{"formula": "wurtzite AlN with Zn replacing Al at the 180° domain wall on (11-20)", "case": "IDB in the armchair configuration, defect charge q = -1, DW area of 107 Å² per defect", "xc": "HSE06 on r2SCAN+rVV10 geometries", "remark": "not checked against measurements; uncorrected for its images' field, which can attract the wall", "defect binding energy at the domain wall, where positive values favour binding [eV]": 0.015, "energy difference between the two domains (absolute value) [eV]": 0.000}
{"formula": "Hf dopant on the Zr site at the 180° (100) domain wall in orthorhombic Pca2_1 Hf0.5Zr0.5O2", "case": "tetragonal pattern unchanged across the wall, polar layers unshifted, cations ordered in alternating planes ⊥ c, charge q = 0, defect position (0.5, 0, 0.5) in nonpolar parent-cell coordinates, wall area 51 Å²/defect", "xc": "r2SCAN on r2SCAN+rVV10 geometries", "remark": "not checked against measurements; the fixed cell favours places midway through a step", "defect binding energy at the domain wall, where positive values favour binding [eV]": 0.002}
{"formula": "vacancy of oxygen at the 180-degree domain wall on (010) in polar orthorhombic (Pca21) HfO2", "case": "Pbca-like boundary, tetragonal distortion in antiphase, polar layers in registry, net defect charge +2 e, at reduced coordinates (0.25, 0.25, 0.25) of the nonpolar parent phase, 4-fold O site, one defect every 53 Å² of boundary", "xc": "r2SCAN on r2SCAN+rVV10 geometries", "remark": "not checked against measurements; uncorrected for its images' field, which can attract the wall", "defect binding energy at the domain wall, where positive values favour binding [eV]": -0.003, "energy difference between the two domains (absolute value) [eV]": 0.001}
{"formula": "Hf-site Y at the (011) head-to-tail 90° domain boundary in ferroelectric Pca21 HfO2", "case": "twinning by the b/c axis swap (a,c,b), defect in charge state -1 located at (0.5, 0.5, 0) in the cell of the nonpolar parent structure, one per 74 Å² of twin wall", "xc": "r2SCAN+rVV10", "remark": "not checked against measurements; the periodic cell distorts the wall's potential step; the wall slides freely from some places; uncorrected for its images' field, which can attract the wall", "defect binding energy at the domain wall, where positive values favour binding [eV]": 0.106}